Computed values

Crystal	Symmetry	System	Method	Remark	Result
gas-phase DEA channel TiCl2(NH2) + e⁻ → TiCl2 + NH2⁻	-	-	PBE0-D3(BJ)//ωB97X-D3(BJ)	not checked against measurements	thermodynamic threshold (T = 0 K) 3.26 eV
non-crystalline InGaZnO4 formed by cooling at 3 kelvin per picosecond	-	O atom (bonded to 1 In, 2 Ga and 1 Zn; 2.82 Å from the defect) at an O vacancy (charge 0; the missing O was bonded to 1 In, 1 Ga and 1 Zn; nearest metals Ga at 1.5 Å, Zn at 1.8 Å, In at 1.8 Å, In at 3.4 Å and Zn at 3.4 Å)	LAK on r2SCAN geometries	such values missed their lab check; a learned potential made the glass	¹⁷O C_Q 2.46 MHz
hydroxylated α-Al2O3(0001) (15.3 bridging OH/nm²)	-	band of the Al-O stretch of OH bonded to two Al (mixed with the motion of the slab's own bonds; one mode per cell) at the reacting site after the step O-H* + SiMe3Cl → O-SiMe3* + HCl, 1.4 nm² cell	r2SCAN+rVV10	the product may have lower forms; less sure, as it couples to atoms that were held	share of the assigned vibration in the band 48 %
hydrogen-passivated silicon (001) 2×1 surface at −1.5% strain parallel to the surface	-	reaction H* + H* → H2(g) (recombinative desorption) at the two atoms of one dimer (Si-H and Si-H), 2.29 nm² cell	r2SCAN+rVV10	not checked against measurements	energy of reaction to the separated products 2.22 eV; reaction energy with products still adsorbed 2.17 eV; desorption energy of the gaseous product 0.05 eV
cubic diamond (C)	-	Be_C-O_C associate, charge -2, Cs symmetry, atom: the defect's Be, with 1 O and 3 C as neighbours	r2SCAN	-	highest single-atom vibrational wavenumber with all other atoms frozen 1001 cm^-1; single-atom vibrational frequency along the axis of intermediate stiffness with all other atoms frozen 962 cm^-1; lowest vibrational wavenumber from the single-atom partial Hessian (all other atoms frozen) 818 cm^-1
Cl2 on α-quartz SiO2(0001) with 9.7 geminal silanols per nm²	-	coverage 0.70 per nm², intact	r2SCAN+rVV10	-	surface deformation energy 0.01 eV; molecular deformation energy on adsorption 0.00 eV; interaction energy of the deformed adsorbate and surface -0.29 eV; adsorption energy contribution from nonlocal vdW correlation -0.15 eV; ΔE_ZPE on adsorption 0.01 eV; highest harmonic wavenumber of the adsorbate 542 cm^-1
gas-phase reaction SiH3Cl → SiH2 + HCl	-	-	optB88-vdW//ωB97M-V	the same calculation in ωB97M-V missed its lab check on main-group barriers; the saddle lies below the separated products	activation enthalpy ΔH‡ at 298 K, one step 272.6 kJ/mol
O_i in a-In-Ga-Zn-O (In:Ga:Zn = 2:3:1)	-	at a site where it rests at charge 0 as a peroxide ion, with O bonded to In at 2.10 Å, In at 2.13 Å, and O bonded to Ga at 1.91 Å, In at 2.33 Å, Fermi level at the conduction band minimum, against ½O2	HISS	a learned potential made the glass; not checked against measurements, and a related check on crystals missed; one site in one model	energy of formation for charge state 0 0.91 eV; energy of formation for charge state -2 -1.79 eV
β-Si3N4	-	O_N-v_N associate, charge +1, spin 1/2, on the N site with 3 Si at a mean 1.73 Å and the N site with 3 Si at a mean 1.74 Å, about Cs symmetry, nucleus: Si with 2 N at 1.76 Å, with the most spin	r2SCAN on HSE06 geometries	this charge is never the stable one; the isotropic part lacks core polarization	isotropic ²⁹Si hyperfine parameter A_iso 20.0 MHz; b(²⁹Si) (A∥ = a + 2b) -31.3 MHz
Hdmpd adsorbed on Ru(0001)	-	Hdmpd: 2,4-dimethyl-1,3-pentadiene	detailed balance with unit sticking on r2SCAN+rVV10//rev-vdW-DF2	the same calculation in rev-vdW-DF2 missed its lab check on binding energies	log10(k_des/s⁻¹) at 200 °C -13.0; log10(k_des/s⁻¹) at 300 °C -7.3; log10(k_des/s⁻¹) at 400 °C -3.4
gaseous IrF(NH2)	-	name: amidofluoroiridium	ωB97M-V//ωB97X-D3(BJ)	not checked against measurements; a ground state's spin is unsure	vertical ionization potential 9.05 eV; first adiabatic ionization energy 9.04 eV; adiabatic EA 1.90 eV
amorphous In-Ga-Zn oxide (In:Ga:Zn = 1:4:1)	-	O atom (bonded to 1 In and 2 Ga; 2.41 Å from the defect) at interstitial H (charge +1; as a hydroxyl; nearest metals Ga at 2.5 Å, In at 2.7 Å, Ga at 2.8 Å, In at 3.1 Å and Ga at 3.2 Å)	HSE06 on r2SCAN geometries	such values missed their lab check; a learned potential made the glass	¹⁷O C_Q 3.96 MHz
an extra Ag atom in amorphous As2Se3	-	charge +1, mean over cells	r2SCAN	a learned potential made the glass; the guest binds to a flaw of the glass in some cells	q_Bader(Ag) at the starting point of migration 0.34 e; total spin magnetic moment at the initial NEB endpoint 0 Bohr magnetons; distance between Ag and the closest neighboring atom in the initial configuration for migration 2.58 Å; strain energy of the glass in the initial state of migration 0.21 eV
β-Ga2O3	C2/m	Fe_Ga center, charge +1, spin 2, on the Ga site with 6 O at a mean 2.00 Å, about C1 symmetry, nucleus: O with 3 Ga at 1.90 to 2.18 Å and 1 Fe at 1.91 Å, 1.91 Å from the atom with the most spin	HSE06	the ground state is unsure	l = 1 component of the spin population in the atom's PAW sphere -0.038 electrons
pristine Mo(110)	-	reaction [C6H5N]H* + Mo(NMe2)4 → [C6H5N]Mo(NMe2)3* + HNMe2 (Mo(NMe2)4 = tetrakis(dimethylamido)molybdenum) at a full inhibitor layer of aniline (bound by aniline → C6H6N* + ½ H2; 2.6 per nm²), 1.54 nm² cell	optB88-vdW//r2SCAN+rVV10	not checked against measurements	transition-state energy referenced to the reactants at infinite separation 0.82 eV; energy barrier with respect to the adsorbed state 1.72 eV; energy of the adsorbed products relative to the separated reactants -0.38 eV; net reaction energy with reactants and products at infinite separation -0.11 eV
gaseous AlMe(SMe)⁺	-	cation of: (methanethiolato)(methyl)aluminium	ωB97M-V//ωB97X-D3(BJ)	-	spin multiplicity of the ground state 1
mixed adlayer of H2S, SH and H on sphalerite-structure ZnS(110), formed by adsorbing one molecule per top-layer Zn and dissociating a third of the molecules	-	band of the S-H stretch of SH bonded to Zn (mixed with the S-H stretch of SH2 bonded to Zn; the higher in wavenumber of 2 such; one mode per cell), 1.2 nm² cell	rev-vdW-DF2	not checked against measurements	absolute IR intensity A per cell (E-field perpendicular to the surface) 0.2 km/mol
OSG (SiCOH) with a Si-CH2-Si to Si-O-Si ratio of 1:3 (Si32C16O48H32 cell)	-	reaction Si-O + HF → Si-F + H-O of one molecule with one Si-O bond, at one 1.63 Å bond picked for a low transition state, with the attacked Si bonded to 3 O and 1 C, and the leaving O to 2 Si at an angle of 138° to the bond, at the transition state	r2SCAN+rVV10	the glass is a bond-switching model; the highest of 2 saddles	imaginary frequency (rest of the glass fixed) 353 cm^-1; Si···O separation of the attacked centre and the leaving atom 1.78 Å; internuclear distance r between the attacked silicon and the fluorine of the attacking molecule 2.00 Å; F(molecule)–H(transferred) distance 1.27 Å; d(O_leaving–H_transferred) 1.11 Å
reaction MoO2Br2(g) + SiHCl3(g) → MoO2(SiCl3)Br(g) + HBr(g)	-	-	ωB97M-V//ωB97X-D3(BJ)	not checked against measurements; a species has a lower, rearranged form	reaction enthalpy ΔHr (298 K) 116.3 kJ/mol; ΔG_rxn (100 °C, 1 bar) 120.5 kJ/mol; ΔG_rxn (200 °C, 1 bar) 122.7 kJ/mol; ΔG_rxn (300 °C, 1 bar) 124.9 kJ/mol; ΔG_rxn (400 °C, 1 bar) 127.3 kJ/mol
gas-phase reaction HF + Si(NH2)4 → NH3 + SiF(NH2)3	-	second reactant: a molecular model of an amino group; surface modeled: silicon nitride	transition-state theory with Eckart tunneling on CCSD(T)//ωB97X-D3(BJ)	not checked against measurements; part of the path wasn't followed, so the barrier may be higher; overstated, as the saddle lies below the reactants	common logarithm of the high-pressure limiting rate coefficient in cm³ molecule⁻¹ s⁻¹ at 100 °C -15.5; common logarithm of the high-pressure limiting rate coefficient in cm³ molecule⁻¹ s⁻¹ at 200 °C -15.0; common logarithm of the high-pressure limiting rate coefficient in cm³ molecule⁻¹ s⁻¹ at 300 °C -14.7; common logarithm of the high-pressure limiting rate coefficient in cm³ molecule⁻¹ s⁻¹ at 400 °C -14.4
wurtzite GaN with Li on 2.08% of the cation sites and Ti on 4.17% of the cation sites	-	stress-free, one quasi-random Ga45Ti2LiN48 cell	LDA	not checked against measurements	thickness-mode electromechanical coupling coefficient kt² 1.9 %
[Ti(C4H3O6)(OH)3(H2O)]²⁻ anion in water	-	octahedral, singlet, ligand bound by 1 alcohol O and 1 carboxyl O, protonated at alcohol O; ligand, in any protonation state: L-tartrate	ωB97M-V/SMD//B3LYP-D4 with 12 explicit outer waters	-	total IAO charge on the outer water molecules -0.47 e
bond-breaking step that turns adsorbed Ti(C6H6)(NH3) into adsorbed Ti(C6H6)(NH2) plus hydrogen adatom on N/Ti-terminated TiN(100)	-	-	RPBE//rev-vdW-DF2	this method puts whole depositions too far uphill	ΔEr (each adsorbed species calculated separately) -0.58 eV
P21/c ZrO2 co-doped with 12.5% V on the cation sublattice and 6.25% N on the anion sublattice	-	stress-free, one quasi-random Zr28V4O60N4 cell	LDA	not checked against measurements	mean optical dielectric constant 5.75